DFT results

DFT (r2SCAN) run on a-In–Ga–Zn–O with cation ratio In:Ga:Zn = 10:1:1, O atom (bonded to 4 In; 3.95 Å from the defect) at interstitial H (charge -1; as H on metal; nearest metals In at 1.8 Å, Zn at 2.7 Å, In at 2.9 Å, In at 3.3 Å and Ga at 3.3 Å) (remark: not checked against measurements; a learned potential made the glass; the structure isn't a minimum in HSE06; usually not the lowest form at this charge; without the cell's charged background, about 0.2 eV higher per unit of positive charge; with the core hole its sign may differ) finished: O 1s binding energy shift without final-state effects, relative to the O average in the defect-free film = -0.08 eV, O 1s binding energy shift without final-state effects, relative to the same atom in the absence of the defect = -0.04 eV
DFT (r2SCAN) run on amorphous indium-gallium oxide (3:1 In:Ga), O atom (bonded to 4 In; 1.82 Å from the defect) at interstitial H (charge -1; as a hydroxyl; nearest metals In at 2.6 Å, In at 2.6 Å, In at 2.7 Å, In at 2.7 Å and In at 3.1 Å) (remark: not checked against measurements; a learned potential made the glass; metals trap two of the electrons, and in HSE06 such forms are almost never as stable as charge +1; includes a lasting rearrangement of the glass; without the cell's charged background, about 0.2 eV higher per unit of positive charge; with the core hole its sign may differ) finished: O 1s binding energy shift without final-state effects, relative to the O average in the defect-free film = -0.31 eV, O 1s binding energy shift without final-state effects, relative to the same atom in the absence of the defect = 0.08 eV
DFT (r2SCAN) run on amorphous indium-gallium oxide (1:2 In:Ga), O atom (bonded to 1 In and 2 Ga; 2.32 Å from the defect) at interstitial H (charge -1; as H on metal; nearest metals Ga at 1.6 Å, In at 2.1 Å, Ga at 2.8 Å, Ga at 2.8 Å and Ga at 2.8 Å) (remark: not checked against measurements; a learned potential made the glass; usually not the lowest form at this charge; without the cell's charged background, about 0.2 eV higher per unit of positive charge; with the core hole its sign may differ) finished: O 1s binding energy shift without final-state effects, relative to the O average in the defect-free film = -0.41 eV, O 1s binding energy shift without final-state effects, relative to the same atom in the absence of the defect = -0.19 eV
DFT (r2SCAN) run on amorphous In-Ga oxide (In:Ga = 2:1), O atom (bonded to 3 In and 1 Ga; to 2 In and 2 Ga without the defect; 3.44 Å from the defect) at interstitial H (charge -1; as H on metal; nearest metals In at 1.8 Å, In at 2.0 Å, Ga at 2.7 Å, In at 3.5 Å and In at 3.6 Å) (remark: not checked against measurements; a learned potential made the glass; usually not the lowest form at this charge; includes a lasting rearrangement of the glass; without the cell's charged background, about 0.2 eV higher per unit of positive charge; with the core hole its sign may differ) finished: O 1s binding energy shift without final-state effects, relative to the O average in the defect-free film = -0.08 eV, O 1s binding energy shift without final-state effects, relative to the same atom in the absence of the defect = -0.36 eV
DFT (r2SCAN) run on amorphous gallium-zinc oxide (2:1 Ga:Zn), O atom (bonded to 2 Ga and 1 Zn; 2.77 Å from the defect) at an O vacancy (charge +2; the missing O was bonded to 2 Ga and 1 Zn; nearest metals Ga at 1.9 Å, Ga at 2.2 Å, Zn at 2.5 Å, Ga at 3.4 Å and Ga at 3.5 Å) (remark: not checked against measurements; a learned potential made the glass; without the cell's charged background, about 0.2 eV higher per unit of positive charge; with the core hole its sign may differ) finished: O 1s binding energy shift without final-state effects, relative to the O average in the defect-free film = 0.18 eV, O 1s binding energy shift without final-state effects, relative to the same atom in the absence of the defect = 0.43 eV
DFT (r2SCAN) run on amorphous gallium-zinc oxide (1:1 Ga:Zn), O atom (bonded to 1 Ga and 2 Zn; 3.46 Å from the defect) at an O vacancy holding one H (charge +1; as H on metal; the missing O was bonded to 2 Ga and 2 Zn; nearest metals Ga at 1.8 Å, Ga at 2.1 Å, Zn at 2.4 Å, Zn at 2.4 Å and Zn at 3.5 Å) (remark: not checked against measurements; a learned potential made the glass; without the cell's charged background, about 0.2 eV higher per unit of positive charge; with the core hole its sign may differ) finished: O 1s binding energy shift without final-state effects, relative to the O average in the defect-free film = 0.14 eV, O 1s binding energy shift without final-state effects, relative to the same atom in the absence of the defect = 0.15 eV
DFT (r2SCAN) run on amorphous In-Ga-Zn oxide (In:Ga:Zn = 4:1:1), O atom (bonded to 1 In, 1 Ga and 2 Zn; 3.16 Å from the defect) at interstitial H (charge +1; as a hydroxyl; nearest metals Ga at 2.7 Å, Ga at 2.7 Å, In at 2.8 Å, In at 2.8 Å and In at 3.0 Å) (remark: not checked against measurements; a learned potential made the glass; without the cell's charged background, about 0.2 eV higher per unit of positive charge; with the core hole its sign may differ) finished: O 1s binding energy shift without final-state effects, relative to the O average in the defect-free film = -0.15 eV, O 1s binding energy shift without final-state effects, relative to the same atom in the absence of the defect = -0.07 eV
DFT (r2SCAN) run on a-In–Ga–Zn–O with cation ratio In:Ga:Zn = 1:4:1, O atom (bonded to 3 Ga; 3.33 Å from the defect) at an O vacancy holding two H (charge 0; as two H on metals; the missing O was bonded to 3 Ga; nearest metals Ga at 2.1 Å, Ga at 2.3 Å, Ga at 2.9 Å, Zn at 3.0 Å and Ga at 3.2 Å) (remark: not checked against measurements; a learned potential made the glass; includes a lasting rearrangement of the glass; with the core hole its sign may differ) finished: O 1s binding energy shift without final-state effects, relative to the O average in the defect-free film = 0.77 eV, O 1s binding energy shift without final-state effects, relative to the same atom in the absence of the defect = 0.09 eV